Task: estimate the r2SCAN result for YScTi2Fe6Al2 (No. 6).
Answer: magnetic moment 0.00 Bohr magnetons per atom

Q: What does r²SCAN+U give for BaTi2O4 (P2/c)?
A: The magnetic moment is 0.00 Bohr magnetons per atom.

Q: What does r2SCAN give for Sc4Si3 (No. 220)?
A: The magnetic moment is 0.00 Bohr magnetons per atom.

Task: estimate the r2SCAN result for EuPtTiTe5 (P-1) (remark: the magnetic order is undecided).
Answer: magnetic moment 0.88 Bohr magnetons per atom

Q: What does r²SCANh give for TiRuO4 (No. 109)?
A: The magnetic moment is 0.00 Bohr magnetons per atom.

Task: estimate the r2SCAN result for YGa3N4 (No. 36).
Answer: magnetic moment 0.00 Bohr magnetons per atom

Task: estimate the r2SCAN result for CdBeO2 (No. 29).
Answer: magnetic moment 0.00 Bohr magnetons per atom

Task: estimate the r²SCAN+U+rVV10 result for Mn2PtO6 (No. 162).
Answer: magnetic moment 0.00 Bohr magnetons per atom

Q: What does r2SCAN give for Th2FeC2 (I4/mmm)?
A: The magnetic moment is 0.00 Bohr magnetons per atom.

Q: What does r2SCAN give for Pd6Bi (No. 166)?
A: The magnetic moment is 0.00 Bohr magnetons per atom.

Task: estimate the r2SCAN result for FeV2S4 (C2/m).
Answer: magnetic moment 0.00 Bohr magnetons per atom

Task: estimate the r2SCAN result for SrPrInSnO6 (No. 7) (remark: 4f moments left out).
Answer: magnetic moment 0.00 Bohr magnetons per atom

Task: estimate the r2SCAN result for MnGaPo2 (No. 11).
Answer: magnetic moment 0.00 Bohr magnetons per atom

Task: estimate the r²SCAN+U result for AgFe2OF5 (Pmma).
Answer: magnetic moment 0.00 Bohr magnetons per atom

Task: estimate the r²SCAN+U result for MnFeF5 (No. 51).
Answer: magnetic moment 0.00 Bohr magnetons per atom

Q: What does r²SCAN+U give for NbMoO4 (No. 29)?
A: The magnetic moment is 0.00 Bohr magnetons per atom.

Task: estimate the r2SCAN result for Mg3MoN4 (P63mc).
Answer: magnetic moment 0.00 Bohr magnetons per atom

Task: estimate the r2SCAN result for LaInGa2O6 (No. 15).
Answer: magnetic moment 0.00 Bohr magnetons per atom

Q: What does r2SCAN give for K7Mg3Ru2Nb2O12F9 (P4/nmm)?
A: The magnetic moment is 0.00 Bohr magnetons per atom.

Task: estimate the r2SCAN result for lithium iron nitride (No. 51).
Answer: magnetic moment 0.00 Bohr magnetons per atom

Q: What does r²SCAN+rVV10 give for calcium carbide-II (No. 15)?
A: The magnetic moment is 0.00 Bohr magnetons per atom.

Task: estimate the r²SCAN+rVV10 result for Cu2Mo2S5 (No. 2).
Answer: magnetic moment 0.00 Bohr magnetons per atom

Task: estimate the r2SCAN result for LuYMgSnO6 (No. 7).
Answer: magnetic moment 0.00 Bohr magnetons per atom

Q: What does r²SCAN+U+rVV10 give for Bi3NiO6 (P21/c)?
A: The magnetic moment is 0.10 Bohr magnetons per atom.